With PBEsol, we obtain for La2Y3ScTe6 [C2/m] a density of states within about 0.4 eV of the Fermi level of 0.687 states/eV per atom, a shear modulus (Hill average) of 24.03 GPa, a Young's modulus (Hill average) of 64.30 GPa and a Poisson's ratio (Hill average) of 0.338.
Calculations on BaAgSbSe$_3$ [P2$_1$/m] with HSE06 (remark: doubtful) yield a hole mass (harmonic mean over directions) of 0.884 m_e.
With PBEsol, we obtain for V$_\text{Te}$ (q = 0) (site 5 of 6) in MgCd$_6$SeTe$_6$ [R3m] (calculated in a cell of 42 atoms) a calculated widest gap near the Fermi level of 0.749 eV and a calculated gap between filled and empty levels of 0.749 eV.
With HSEsol, we obtain for the (10$\bar{1}$0) surface of Ta$_2$Fe$_3$Ga [P6$_3$/mmc] (film thickness 4.2 Å) a magnetic moment of 1.47 μB/atom.
With HSE06, we obtain for the (11$\bar{2}$0) surface of IrCu$_3$ [R$\bar{3}$m] (film thickness 3.9 Å) a calculated band gap of 0.00 eV.
With SCAN0, we obtain for Sr$_4$Sn$_2$PO$_7$ [Cm] (two dopants in close proximity) (remark: doubtful: it includes the strain energy of another functional's geometry) an interaction energy of the pair (negative for attraction) of -4.557 eV.
Calculations on Ru$_3$GeSi$_2$ [P4/mmm] with r²SCAN yield a lattice constant a of 2.945 Å and a lattice constant c of 8.870 Å.
With OFR2, we obtain for Pt substituting for Ru in SrRuIrSi2 [I-4m2] (1 in 5) (remark: doubtful: it includes the strain energy of another functional's geometry) a substitution energy of -0.60 eV.
With TM, we obtain for the (010) surface of FeN$_2$ [Pnnm] (film thickness 11.4 Å) a density of states within about 0.2 eV of the Fermi level of 0.502 states/eV per atom.
Calculations on In$_6$SSe$_8$ [Cm] with HSE06+D3(BJ) yield a calculated widest gap near the Fermi level of 1.264 eV and a calculated gap between filled and empty levels of 1.264 eV.
With PBEsol, we obtain for La$_2$Co$_2$Pb$_3$GeSi$_2$ [C2] a longitudinal speed of sound in a polycrystal of 3.988 km/s, a transverse speed of sound in a polycrystal of 2.207 km/s and an elastic Debye temperature of 264.8 K.
With r²SCAN, we obtain for the (11$\bar{2}$0) surface of Ag$_2$CuAl$_2$ [R3m] (film thickness 5.7 Å) a work function of 4.26 eV.
Calculations on Mn5ZnGa2 [I4/mmm] with HSE12 yield a calculated band gap of 0.00 eV.
Calculations on the (110) surface of K2LiGaAs2 [Cmce] (14.4 Å film) with HSE06 yield a surface energy of 0.42 J/m2.
Calculations on PtNi$_3$O$_6$ [R3] with HLE16 yield a largest spin moment on one atom of 1.392 μB.
With PBEsol, we obtain for DyHg [Pm$\bar{3}$m] a lattice constant a of 3.688 Å, a density of 12.02 g/cm³, a mean distance to the nearest neighbour of 3.194 Å and a shortest distance between two atoms of 3.194 Å. Experimentally, DyHg (Pm-3m) has a = 3.676 Å (CsCl type, 298 K).